Calculated properties

HfZrV₁₀ in C2/m, monoclinic, (001)-plane biaxial strain: +1.6%
functional: MACE-MPA-0 (machine-learned potential)
remark: without LO-TO splitting
highest optical phonon frequency at Γ: 249 cm-1

YCuS2 in P3m1, on the lattice of YCuSe2
functional: LDA
remark: without LO-TO splitting
highest optical phonon frequency at Γ: 286 cm-1

Sc₂SnP in R3̄m, rhombohedral
functional: HSE06
remark: without LO-TO splitting
highest optical phonon frequency at Γ: 368 cm-1

Mo2WRu3Ni6 in C2/m, -3.6% biaxial strain in the (001) plane, other dimensions held
functional: PBEsol
remark: without LO-TO splitting
highest optical phonon frequency at Γ: 315 cm-1